| crystal | symmetry | theory | remark | enthalpy of mixing ΔH_mix from the Imma end members BaPbO3 and BaSnO3 [meV/atom] |
|---|---|---|---|---|
| PbSnBa2O6 | C2/m | HSEsol | doubtful: the cell and its end members may not have kept one structure | 8.364 |